Calculated properties

Crystal & Symmetry & System & Functional & Remark & Result & lab value \\
\hline
keatite (SiO2) & P43212 & - & PBEsol & - & enthalpy of formation -2.84 eV/atom & SiO2 (chalcedony, P3121): formation enthalpy -909.11 kJ/mol, or -3.1408 eV/atom (298.15 K) \\
I4/mmm Gd2BiO2(101) on Pna21 ZnSiN2(010) & - & - & r²SCAN+rVV10 & - & shortest interfacial contact distance 1.66 angstrom; interface dipole -1.99 eV & - \\
cubic NaCl(100)/monoclinic Ba$_2$TiO$_4$(001) interface & - & - & r²SCAN+rVV10 with HSE06 band edges & - & hole barrier from NaCl into Ba$_2$TiO$_4$ -0.888 eV; electron barrier from Ba$_2$TiO$_4$ into NaCl 0.0325 eV & - \\
interface between AlRh and a-Al$_2$O$_3$ & - & - & r²SCAN with HSE06 band edges & a learned potential made the glass; doubtful & hole barrier height 3.98 eV & - \\
monolayer MgAl$_2$S$_4$ stacked on monolayer ZrS$_2$ & - & - & r²SCAN+rVV10 with HSE06 band edges & this method failed a lab check: barrier for holes & hole barrier from ZrS$_2$ into MgAl$_2$S$_4$ -1.04 eV & - \\
cubic BaF$_2$(111) on top of cubic RbF(100) & - & - & r²SCAN+rVV10 & - & work of separation per unit area 0.409 J/m²; shortest interfacial contact distance 2.69 angstrom; interface dipole 0.962 eV & - \\
Aem2 Bi2TeO5(100) on F-43m SiGe(110) & - & - & r²SCAN+rVV10 with HSE06 band edges & - & hole barrier from Bi$_2$TeO$_5$ into SiGe -1.91 eV; electron barrier from SiGe into Bi$_2$TeO$_5$ 0.171 eV & - \\
P42/mnm IrO2(100) on Fm-3m BaF2(111), fit 4 & - & - & r²SCAN+rVV10 & this method failed a lab check: work of separation & work of separation per unit area 0.922 J/m² & - \\
TiSi$_2$(010) (Cmcm) on top of zinc-blende BN(100), fit 2 & - & - & r²SCAN+rVV10 & this method failed a lab check: work of separation & work of separation per unit area 3.95 J/m² & - \\
TiV11B8C4 & Cmmm & - & r²SCAN & - & shear modulus 177 GPa; tensile modulus 439 GPa & - \\
interface between Pd$_3$Ti and a-Al$_2$O$_3$ & - & - & r²SCAN with HSE06 band edges & a learned potential made the glass; doubtful & hole barrier height 3.84 eV & - \\
Ge/GaSb$_{0.25}$As$_{0.75}$ heterojunction grown on In$_{0.25}$Ga$_{0.75}$As(110) & - & - & HSE06+SOC & - & hole barrier from Ge into GaSb0.25As0.75 0.380 eV; theoretical band gap of Ge 0.340 eV; theoretical band gap of GaSb0.25As0.75 0.862 eV & - \\
interface between Pt(001) and bixbyite-type In$_2$O$_3$(110) & - & - & r²SCAN+rVV10 & this method failed a lab check: a work of adhesion's change between two substrates & interface separation energy 1.81 J/m²; work of adhesion (lesser of the work of separation and twice the metal surface energy) 1.81 J/m²; angle of contact 106 ° & - \\
hexagonal Zr$_3$W$_2$GaC$_4$ & P6$_3$/mmc & (10-10) face & r²SCAN & - & work function 3.61 eV & - \\
rutile-type RuO$_2$(100) on top of tetragonal Ir$_3$Si(001), fit 2 & - & - & r²SCAN+rVV10 & - & work of separation per unit area 2.96 J/m²; shortest interfacial contact distance 1.64 angstrom; work function difference (RuO$_2$ minus Ir$_3$Si) 0.908 eV & - \\
cubic CsPbBr$_3$(110) on top of cubic PbS(110), fit 2 & - & - & r²SCAN+rVV10 & - & work of separation per unit area 0.403 J/m²; shortest interfacial contact distance 2.88 angstrom; interface dipole 0.596 eV & - \\
R-3m CdCl2(0001) on F-43m GaN(110), fit 4 & - & - & r²SCAN+rVV10 with HSE06 band edges & - & hole barrier from CdCl$_2$ into GaN -2.61 eV; electron barrier from GaN into CdCl$_2$ -0.755 eV & - \\
monolayer MoSSe stacked on monolayer WSe$_2$ & - & - & r²SCAN+rVV10 & - & areal binding energy 17.6 meV/Å²; vertical distance between the layers 3.55 angstrom; interface dipole 0.0189 eV & - \\
hexagonal VW$_3$C$_4$ & P6$_3$/mmc & - & r²SCAN & - & mean atomic volume 10.0 Å³/atom & - \\
hexagonal GaS(0001) on top of orthorhombic LiC(011) & - & - & r²SCAN+rVV10 & - & work of separation per unit area 0.215 J/m²; shortest interfacial contact distance 2.84 angstrom; interface dipole -0.0609 eV & - \\
cubic CoSi(100) contact on hexagonal YCuO$_2$(11-22) & - & - & r²SCAN+rVV10 with HSE06 band edges & this method failed a lab check: a barrier's change between two metals on one substrate & electron barrier height 2.36 eV; hole barrier height 1.57 eV & - \\
hexagonal Hf(10-10) contact on scheelite HfGeO$_4$(001) & - & - & r²SCAN+rVV10 with HSE06 band edges & this method failed a lab check: a barrier's change between two metals on one substrate & electron barrier height 1.56 eV; hole barrier height 4.68 eV & - \\
P63/mmc Ti(0001) on F-43m AlSb(111)B & - & - & r²SCAN+rVV10 & - & shortest interfacial contact distance 2.71 angstrom; interface dipole -0.660 eV & - \\
A-Nd$_2$O$_3$(0001) on top of tetragonal Bi$_2$O$_2$Se(101) & - & - & r²SCAN+rVV10 & - & work of separation per unit area 0.502 J/m²; shortest interfacial contact distance 2.22 angstrom; interface dipole 0.997 eV & - \\
orthorhombic NiSi(011) on top of rhombohedral CdCl$_2$(0001), fit 2 & - & - & r²SCAN+rVV10 & - & shortest interfacial contact distance 3.19 angstrom; interface dipole 0.397 eV & - \\
face-centered cubic Pt(110) on top of tetragonal Y$_2$BiO$_2$(101) & - & - & r²SCAN+rVV10 & - & work of separation per unit area 2.58 J/m²; shortest interfacial contact distance 2.17 angstrom; work function difference (Pt minus Y$_2$BiO$_2$) 1.83 eV & - \\
Ge & - & - & derived from HSE06 and from an estimate of the branch point (r²SCAN) & - & shifted branch-point energy relative to the conduction band minimum -0.89 eV & - \\
nitrogen in copper at 500 K & - & - & r²SCAN & - & free energy of grain boundary segregation -0.618 eV; ΔE$_{seg}$ (deepest site) -0.872 eV; volume increase per atom of solute in solid solution 9.88 Å3 & - \\
orthorhombic LaScO$_3$(100) on top of orthorhombic LaFeO$_3$(100) & - & - & r²SCAN+rVV10 & - & work of separation per unit area 2.80 J/m²; shortest interfacial contact distance 2.02 angstrom; interface dipole -0.385 eV & - \\
trigonal SiTe$_2$(0001) contact on cubic Li$_2$Se(111) & - & - & r²SCAN+rVV10 with HSE06 band edges & this method failed a lab check: a barrier's change between two metals on one substrate & electron barrier height 3.37 eV; hole barrier height 0.302 eV & - \\
Pm-3m TbZn(100) on P63mc AlN(10-10), fit 2 & - & - & r²SCAN+rVV10 with HSE06 band edges & this method failed a lab check: a barrier's change between two metals on one substrate; 4f levels left out & electron barrier height 2.11 eV; hole barrier height 3.54 eV & - \\
Ca2MgTeO6 & P21/c & - & PBEsol & - & shear modulus 77 GPa; tensile modulus 193 GPa & - \\